substitutional Mn on Ti sites at the (131) twin boundary of C54-TiSi₂, in place of one titanium atom 3.2 Å off the boundary plane, one impurity atom per 0.73 nm², indexed with a < b < c by r²SCAN (remark: not checked against measurements) -> segregation energy from a substitutional site in bulk TiSi2 (negative if bound) 0.17 eV